Computed values

InGaZnO4 (IGZO), O primary knock-on atom (PKA), layered, Ga/Zn-ordered structure, axes b < a < c, bonded to 2 Ga and 2 Zn, 182-atom cell at 0 K, kicked about 3° off [-100], 58° from pointing at a bonded neighbour, on a line that passes 0.5 Å from the Ga atom 3.9 Å ahead, one trajectory after a recoil of 24.8 eV by r²SCAN (remark: not checked against measurements) → total formation energy of the relaxed residual defects 5.11 eV